V3Ir4Al8 (Pm-3m); r2SCAN; lattice constant a: 6.011 Å
Zn2In3MnS8 (R-3m); r2SCAN; lattice constant a: 7.464 Å; lattice constant c: 18.08 Å; density: 4.492 g/cm³; mean distance to the nearest neighbour: 2.421 Å; mean distance from In to its 6 nearest neighbours: 2.606 Å
PdAu4In (C2/m); r2SCAN; lattice constant a: 9.428 Å; lattice constant b: 4.156 Å; lattice constant c: 5.757 Å
In5AlP3As3 (P1), Sb_P (site 3 of 3), 1 out of 6; r2SCAN; lattice constant a: 4.222 Å; lattice constant b: 6.930 Å; lattice constant c: 11.19 Å; mean distance from the doped site to its 4 nearest neighbours: 2.716 Å; change in volume per atom: 2.828 %
Ti3VO8 (Immm); r2SCAN; lattice constant a: 5.908 Å; lattice constant b: 6.435 Å; lattice constant c: 6.468 Å; density: 4.356 g/cm³; mean distance to the nearest neighbour: 1.932 Å; shortest distance between two atoms: 1.913 Å
YScPt (P-62m); r2SCAN; lattice constant a: 7.101 Å; lattice constant c: 4.652 Å; density: 8.067 g/cm³; mean distance to the nearest neighbour: 2.785 Å; shortest distance between two atoms: 2.680 Å
Cu3Au-type TiIr3, Lu_Ti, 1 out of 8; r2SCAN; lattice constant a: 3.876 Å; mean distance from the doped site to its 12 nearest neighbours: 2.806 Å; change in volume per atom: 1.405 %
RuPdZnGa (F-43m); r2SCAN; lattice constant a: 6.020 Å
Pd3AgSe6 (R3), Br_Se (site 1 of 2), 1 out of 24; r2SCAN; lattice constant a: 6.549 Å; lattice constant c: 17.04 Å; mean distance from the doped site to its 4 nearest neighbours: 2.716 Å; change in volume per atom: 0.647 %
Fe2Co3Pd3 (P-4m2); PBEsol; lattice constant a: 3.689 Å; lattice constant c: 7.277 Å
MnRh4NiGa2 (P4/mmm); r2SCAN; lattice constant a: 4.227 Å; lattice constant c: 5.974 Å
In2Al3N5 (R3m), Ga substituting for In (site 2 of 2), 1 in 6; PBEsol; lattice constant a: 3.237 Å; lattice constant c: 40.05 Å; mean distance from the doped site to its 4 nearest neighbours: 1.939 Å; change in volume per atom: -2.204 %
wurtzite-stannite Cu2ZnSiSe4, Nb_Si, 1 out of 4; r2SCAN; lattice constant a: 7.820 Å; lattice constant b: 6.783 Å; lattice constant c: 6.481 Å; mean distance from the doped site to its 4 nearest neighbours: 2.475 Å; change in volume per atom: 1.692 %
CaCuSn (P4/nmm), Co_Cu, 1 out of 8; r2SCAN; lattice constant a: 4.487 Å; lattice constant c: 6.912 Å; mean distance from the doped site to its 4 nearest neighbours: 2.644 Å; change in volume per atom: -0.083 %
RuB2 (Pmmn), Al_B, 1 out of 16; r2SCAN; lattice constant a: 2.943 Å; lattice constant b: 4.695 Å; lattice constant c: 4.074 Å; mean distance from the doped site to its 3 nearest neighbours: 2.125 Å; change in volume per atom: 4.678 %
TaNbN2 (P-62m); r2SCAN; lattice constant a: 5.100 Å; lattice constant c: 5.762 Å
chalcopyrite CdGeAs2 (I-42d), W substituting for Ge, 1 in 8; r2SCAN; lattice constant a: 5.987 Å; lattice constant c: 11.34 Å; mean distance from the doped site to its 4 nearest neighbours: 2.438 Å; change in volume per atom: 0.408 %
NbAl17 (R3m); r2SCAN; lattice constant a: 8.420 Å; lattice constant c: 14.05 Å
KInGe2O6 (C2/c), Cl substituting for O (site 2 of 3), 1 in 24; r2SCAN; lattice constant a: 10.54 Å; lattice constant b: 9.622 Å; lattice constant c: 5.788 Å; mean distance from the doped site to its 2 nearest neighbours: 2.520 Å; change in volume per atom: 5.220 %
Ga3AlSb4 (I222), In_Ga (site 2 of 2), 1 out of 9; r2SCAN; lattice constant a: 3.170 Å; lattice constant b: 7.764 Å; lattice constant c: 15.49 Å; mean distance from the doped site to its 6 nearest neighbours: 3.083 Å; change in volume per atom: 1.585 %
MnGa5 (I4/mcm), Zn_Ga (9-fold site), 1 out of 20; r2SCAN; lattice constant a: 6.420 Å; lattice constant c: 9.748 Å; mean distance from the doped site to its 9 nearest neighbours: 2.748 Å; change in volume per atom: -0.018 %
SrCaS2O8 (P-3m1), F_O (1-fold site), 1 out of 24; r2SCAN; lattice constant a: 5.275 Å; lattice constant c: 7.423 Å; mean distance from the doped site to its nearest neighbour: 2.264 Å; change in volume per atom: 0.581 %
Ru7Rh5 (P-6m2), Ag_Rh (next to 12 Rh), 6.67% Ag-doped; PBEsol; lattice constant a: 2.695 Å; lattice constant c: 25.71 Å; mean distance from the doped site to its 12 nearest neighbours: 2.719 Å; change in volume per atom: 0.574 %
MgLa4Zn (P4/mmm); r2SCAN; lattice constant a: 3.922 Å; lattice constant c: 12.24 Å